First-principles data

| Formula | Functional | Remark | Common logarithm of the high-pressure limiting rate coefficient in cm³ molecule⁻¹ s⁻¹ at 100 °C | Common logarithm of the high-pressure limiting rate coefficient in cm³ molecule⁻¹ s⁻¹ at 200 °C | Common logarithm of the high-pressure limiting rate coefficient in cm³ molecule⁻¹ s⁻¹ at 300 °C | Common logarithm of the high-pressure limiting rate coefficient in cm³ molecule⁻¹ s⁻¹ at 400 °C |
|---|---|---|---|---|---|---|
| bimolecular gas-phase exchange HfH(CH3O)3 + AlH3 → HfH2(CH3O)2 + AlH2(CH3O) | transition-state theory with Eckart tunneling on CCSD(T)//ωB97X-D3(BJ) | not checked against measurements; in ωB97M-V at 300 °C it's limited by the products' separation, so only an upper bound; overstated, as the saddle lies below the reactants; the pair may be trapped as a complex; its basis overbinds saddles with such heavy atoms, so the barrier is probably too low | -14.8 | -13.1 | -12.0 | -11.2 |
| the gas-phase protolysis RhF6 + (CH3)3CNH2 → Rh((CH3)3CNH)F5 + HF | transition-state theory with Eckart tunneling on PW6B95-D3(BJ)//ωB97X-D3(BJ) | the same calculation in ωB97M-V missed its lab check on rates; in ωB97M-V at 300 °C it's limited by collisions, so only an upper bound; overstated, as the saddle lies below the reactants | -9.5 | -9.5 | -9.4 | -9.4 |
| the gas-phase protolysis Al(CH3)3 + PH3 → Al(CH3)2(PH2) + CH4 | transition-state theory with Eckart tunneling on r²SCAN-D4//ωB97X-D3(BJ) | the same calculation in ωB97M-V missed its lab check on rates | -21.5 | -19.8 | -18.6 | -17.7 |
| bimolecular gas-phase exchange WH(O)Cl3 + AlH3 → WH2(O)Cl2 + AlH2Cl | transition-state theory with Eckart tunneling on PBE0-D3(BJ)//ωB97X-D3(BJ) (ωB97X-V for some structures) | not checked against measurements; overstated, as the saddle lies below the reactants | -11.5 | -11.8 | -11.9 | -12.0 |